| Crystal | Space group | Functional | Result |
|---|---|---|---|
| Ir2TiV | Cmcm, #63 | r²SCAN | mean Bader charge (Ti) 1.58 e; mean Bader charge (V) 1.11 e; mean Bader charge (Ir) -1.35 e |
| ZrNb3In2C2 | P3m1 | r²SCAN | mean Bader charge (Zr) 1.51 e; mean Bader charge (Nb) 1.23 e; mean Bader charge (In) -0.63 e; mean Bader charge (C) -1.96 e |
| OSeZr | P4/nmm, #129 | r²SCAN | mean Bader charge (Zr) 2.38 e; mean Bader charge (O) -1.34 e; mean Bader charge (Se) -1.04 e |
| Ba3CrO9Ta2 | C2/m, #12 | r²SCAN+U | mean Bader charge (Ba) 1.59 e; mean Bader charge (Cr) 1.53 e; mean Bader charge (Ta) 2.94 e; mean Bader charge (O) -1.35 e |
| Na2BiInTe4 | P2/m | r²SCAN+rVV10 | mean Bader charge (Na) 0.84 e; mean Bader charge (Bi) 0.88 e; mean Bader charge (In) 0.98 e; mean Bader charge (Te) -0.89 e |
| Al4BaSe7 | Pc, #7 | r²SCAN+rVV10 | mean Bader charge (Ba) 1.57 e; mean Bader charge (Al) 2.22 e; mean Bader charge (Se) -1.49 e |
| AsBaPd2 | I41/amd, #141 | r²SCAN+rVV10 | mean Bader charge (Ba) 1.42 e; mean Bader charge (Pd) -0.47 e; mean Bader charge (As) -0.48 e |
| Ag5Bi2Br12 | P-1, #2 | r²SCAN+rVV10 | mean Bader charge (Ag) 0.56 e; mean Bader charge (Bi) 1.49 e; mean Bader charge (Br) -0.48 e |
| O9P2V2 | Pnma, #62 | r²SCAN+U | mean Bader charge (V) 2.28 e; mean Bader charge (P) 3.89 e; mean Bader charge (O) -1.37 e |
| ordered Ba0.5Sr0.5Bi2 | Pm, #6 | r²SCAN+rVV10 | mean Bader charge (Ba) 1.22 e; mean Bader charge (Sr) 1.37 e; mean Bader charge (Bi) -0.65 e |
| Ge4Ir3Pd | Pm, #6 | r²SCAN | mean Bader charge (Ir) -0.65 e; mean Bader charge (Pd) -0.30 e; mean Bader charge (Ge) 0.56 e |
| Fe6IrNi5 | Cmmm, #65 | r²SCAN | mean Bader charge (Fe) 0.40 e; mean Bader charge (Ni) -0.27 e; mean Bader charge (Ir) -1.03 e |
| Y4AlGe8 | Pmm2 | r²SCAN | mean Bader charge (Y) 1.63 e; mean Bader charge (Al) 1.55 e; mean Bader charge (Ge) -1.01 e |
| Al8PtY2 | P4/mmm, #123 | r²SCAN | mean Bader charge (Y) 1.29 e; mean Bader charge (Pt) -4.62 e; mean Bader charge (Al) 0.26 e |
| K2Mn2O21P6Sr3 | P21, #4 | r²SCAN+U | mean Bader charge (K) 0.89 e; mean Bader charge (Sr) 1.71 e; mean Bader charge (Mn) 1.59 e; mean Bader charge (P) 3.86 e; mean Bader charge (O) -1.58 e |
| CaBiSc2O6 | R3 | r²SCAN | mean Bader charge (Ca) 1.60 e; mean Bader charge (Bi) 2.12 e; mean Bader charge (Sc) 2.10 e; mean Bader charge (O) -1.32 e |
| AlMo4Se4Te4 | F-43m, #216 | r²SCAN | mean Bader charge (Al) 2.02 e; mean Bader charge (Mo) 0.93 e; mean Bader charge (Te) -0.84 e; mean Bader charge (Se) -0.59 e |
| Ba5BiP2 | I4/mcm, #140 | r²SCAN+rVV10 | mean Bader charge (Ba) 1.17 e; mean Bader charge (Bi) -1.91 e; mean Bader charge (P) -1.88 e |
| NiRhSb2Sr | P4/nmm, #129 | r²SCAN | mean Bader charge (Sr) 1.41 e; mean Bader charge (Ni) -0.26 e; mean Bader charge (Rh) -0.89 e; mean Bader charge (Sb) -0.13 e |
| BFeLa | P4/nmm, #129 | r²SCAN+rVV10 | mean Bader charge (La) 0.98 e; mean Bader charge (Fe) 0.19 e; mean Bader charge (B) -1.17 e |
| LaRuZn4 | Cmmm, #65 | r²SCAN | mean Bader charge (La) 1.33 e; mean Bader charge (Ru) -0.94 e; mean Bader charge (Zn) -0.10 e |
| PRuY | P-62m, #189 | r²SCAN | mean Bader charge (Y) 1.70 e; mean Bader charge (Ru) -0.48 e; mean Bader charge (P) -1.22 e |
| B2CaH13N3 | P21/c, #14 | r²SCAN+rVV10 | mean Bader charge (Ca) 1.59 e; mean Bader charge (B) 1.93 e; mean Bader charge (N) -1.41 e; mean Bader charge (H) -0.09 e |
| Cl2FKSn | P21/m, #11 | r²SCAN+rVV10 | mean Bader charge (K) 0.88 e; mean Bader charge (Sn) 1.37 e; mean Bader charge (Cl) -0.73 e; mean Bader charge (F) -0.80 e |